Relaxed structures from a DFT study of the aqueous cleavage of the Si-N bond of Si(OH)3-NH2 (a cluster model of silicon nitride) by HF; 4 further explicit waters

They can include metastable forms and fragments. Learned potentials proposed many of the starting structures.

The reactants' complex (1 F, 14 H, 1 N, 7 O and 1 Si atoms, singlet), relaxed in B3LYP-D4 in a continuum of water:
24
pbc="F F F"
O -0.762 0.035 -0.623
Si 0.775 0.515 -0.477
O 1.696 0.126 -1.734
O 0.99 2.066 -0.094
N 1.416 -0.427 0.965
F -2.24 0.815 1.202
O -1.064 3.145 1.173
O -0.534 -0.117 2.961
O -1.333 -2.217 -2.133
O 1.264 -2.154 -2.972
H -1.436 0.325 0.103
H 1.58 -0.756 -2.204
H 0.261 2.544 0.407
H 1.489 -1.436 0.776
H 0.772 -0.321 1.794
H -1.608 2.314 1.259
H -0.862 3.417 2.081
H 2.351 -0.116 1.259
H -0.342 0.578 3.607
H -1.255 0.253 2.383
H -1.242 -1.398 -1.593
H -1.972 -1.994 -2.826
H 0.313 -2.297 -2.732
H 1.743 -2.903 -2.584

The products' complex (1 F, 14 H, 1 N, 7 O and 1 Si atoms, singlet), relaxed in B3LYP-D4 in a continuum of water:
24
pbc="F F F"
O -1.624 0.401 0.566
Si -0.678 1.569 1.239
O -0.598 1.09 2.815
O 0.69 1.859 0.514
N 0.63 -1.996 -0.602
F -1.598 2.921 1.253
O 0.731 1.973 -2.12
O -1.303 -2.186 1.512
O -0.982 -0.102 -2.03
O 2.45 -0.1 0.379
H -1.489 0.227 -0.401
H -0.054 1.62 3.414
H 2.782 -0.276 1.271
H 1.045 -2.83 -1.028
H -0.015 -2.264 0.17
H 1.626 1.731 -2.401
H 0.759 1.976 -1.113
H 0.08 -1.465 -1.304
H -2.097 -2.708 1.324
H -1.538 -1.262 1.261
H -1.629 -0.132 -2.75
H -0.369 0.656 -2.228
H 1.802 0.664 0.481
H 1.379 -1.366 -0.221

An intermediate (1 F, 14 H, 1 N, 7 O and 1 Si atoms, singlet), relaxed in B3LYP-D4 in a continuum of water:
24
pbc="F F F"
O 0.815 0.568 -1.692
Si 1.329 1.433 -0.351
O 1.334 0.704 1.159
O 1.607 3.073 -0.477
N -0.528 1.882 -0.032
F 2.971 1.039 -0.632
O -0.92 -1.641 -1.604
O -0.537 -1.125 2.121
O 0.339 -3.097 0.414
O -2.459 -0.401 0.252
H -0.463 -2.24 -0.968
H 2.191 0.329 1.412
H 2.529 3.308 -0.655
H -0.908 2.435 -0.806
H -0.629 2.459 0.809
H -2.054 -0.913 -0.496
H -0.321 -0.866 -1.678
H -1.161 1.076 0.087
H 0.031 -2.466 1.113
H 0.118 -0.445 1.845
H 1.541 0.2 -2.217
H -0.066 -3.947 0.642
H -3.419 -0.476 0.154
H -1.339 -0.893 1.602
